formula  symmetry  case  functional  remark  VBM depth below vacuum [eV]
ordered CuGaTe1.5Se0.5  C2, monoclinic  (110) facet, Se termination above Ga, from the bulk band edges  hybrid DFT (HSE06)  -  5.4
Ba3Si6O12N2  P-3, trigonal  (11-21) facet, N termination above SiO, from the bulk band edges  DFT (r2SCAN)  -  6.9
LiCa2InGe2  Pnma, orthorhombic  (100) facet, Li (out of LiCa) termination above Ca (out of LiCa) and CaIn, from the bulk band edges  hybrid DFT (HSE06)  -  2.4
Ba2In5P5  Pnma, orthorhombic  (001) facet, P termination above In, from the bulk band edges  hybrid DFT (HSE06)  -  4.7
SmBO3  P-1  (010) surface, ending in O over O and SmB, from the bulk band edges  DFT (r2SCAN)  4f levels left out  7.6
Ba4ZrO6  R-3c, rhombohedral  (01-12) facet, O termination above 2 Ba, from the bulk band edges  DFT (r2SCAN)  -  2.9
Ba2CaB6O12  R-3c  (10-110) surface, ending in O over O and O, from the bulk band edges  DFT (r2SCAN)  -  6.8
ordered SrSn0.5Ge0.5Te2  P2/m, monoclinic  (10-1) facet, SrGeTe2 termination above Te, from the bulk band edges  hybrid DFT (HSE06)  -  4.6
SnO(SO4)  C2/c, monoclinic  (110) facet, O termination above OS, from the bulk band edges  DFT (r2SCAN)  -  9.9
Cu3In2GaSe6  C2, monoclinic  (001) facet, CuInSe termination above Se, from the bulk band edges  DFT (r2SCAN)  -  5.0
HgCd2Te3  Cc  (010) surface, ending in HgCdTe2 over Cd2Te2, from the bulk band edges  r2SCAN+rVV10  -  5.4
δ-yttrium sulfide  -  (001) facet, S termination above Y, from the bulk band edges  hybrid DFT (HSE06)  -  5.8
stillwellite-type strontium borophosphate  -  (21-30) facet, O (out of BO2) termination above O (out of BO3), SrPO2 (out of Sr2BP2O2), O, SrP (out of SrPO), BO (out of BO2), O, 2 O (out of 3 O), O, BO3, SrBPO2 (out of Sr2BP2O2), O, SrP (out of SrPO) and BO2, from the bulk band edges  hybrid DFT (HSE06)  -  8.3
KCu2VS4  Ama2, orthorhombic  (010) facet, S termination above K, from the bulk band edges  DFT (r2SCAN)  -  4.5
SnV4S8  F-43m, cubic  (110) facet, S (out of VS) termination above half a plane of S, V (out of VS), SnV2S4, VS, 2 S, VS and SnV2S4, from the bulk band edges  DFT (r2SCAN)  -  5.5
magnesium tetraboride  Pnma, orthorhombic  (100) facet, MgB termination above 2 B, from the bulk band edges  DFT (r2SCAN)  -  2.8
Si2BP  I-42d, tetragonal  (001) facet, 2 Si termination above BP, from the bulk band edges  DFT (r2SCAN)  -  5.2
Ba2MgC6O6N6  R-3, rhombohedral  (0001) facet, Ba termination above C3O3N3, from the bulk band edges  hybrid DFT (HSE06)  -  6.1
MgHg4S5  P3m1  (10-10) surface, ending in Mg2Hg3S5 over Hg5S5, from the bulk band edges  r2SCAN+rVV10  -  5.7
Pr(SO4)Cl  P21/c  (010) surface, ending in O (out of SO2) over Cl, SO (out of SO2), O, O, Pr, Pr, O, O and SO2, from the bulk band edges  DFT (r2SCAN)  4f levels left out  8.9
Ga2GeO4  Ama2, orthorhombic  (010) facet, Ge termination above 2 O, from the bulk band edges  DFT (r2SCAN)  -  6.8
TaVO5  P4/n, tetragonal  (101) facet, O termination above half a plane of O and O, from the bulk band edges  DFT (r2SCAN)  -  8.8
Sr5Ga6O14  P21/c, monoclinic  (001) facet, half a plane of Sr termination above Sr, from the bulk band edges  hybrid DFT (HSE06)  -  3.8
chalcopyrite BeGeAs2  -  (110) facet, As termination above BeGe, from the bulk band edges  hybrid DFT (HSE06)  -  5.4
boron carbide  Cm, monoclinic  (001) facet, 2 B termination above BC, from the bulk band edges  DFT (r2SCAN)  -  5.8
Gd5Y3O12  I212121, orthorhombic  (101) facet, GdO3 termination above 2 Gd, from the bulk band edges  hybrid DFT (HSE06)  -  5.5
K2(OH)Br  P21/m  (001) surface, ending in K over Br, from the bulk band edges  DFT (r2SCAN)  -  4.8
Ba2La2Co4O11  Pmmm, orthorhombic  (011) facet, half a plane of O termination above O, from the bulk band edges  hybrid DFT (HSE06)  -  6.2
Ba9La2S12  C2/m  (101) surface, ending in 2 S over Ba9La2S8, from the bulk band edges  r2SCAN+rVV10  -  4.8
La3Au3Sb4  I-43d, cubic  (211) facet, Au termination above 2 Sb, from the bulk band edges  hybrid DFT (HSE06)  -  5.2
ordered Mg0.5Cd0.25Zn0.25Se  I-42m, tetragonal  (110) facet, Se termination above 2 Mg, from the bulk band edges  hybrid DFT (HSE06)  -  6.4
In2ZrF6  C2/m, monoclinic  (001) facet, In termination above 2 F, from the bulk band edges  r2SCAN+rVV10  -  5.4